Task: estimate the r²SCAN+U result for FeF4 (space group Fdd2).
Answer: mean atomic volume 12.0 Å3/atom

Task: estimate the r2SCAN meta-GGA result for B3AsO6 (space group #146).
Answer: mean atomic volume 11.7 Å3/atom

Q: What does r2SCAN meta-GGA give for NbPdAgO4 (space group #29)?
A: The mean atomic volume is 12.4 Å3/atom.

Q: What does r2SCAN meta-GGA give for Al4W2Si (space group #12)?
A: The mean atomic volume is 14.6 Å3/atom.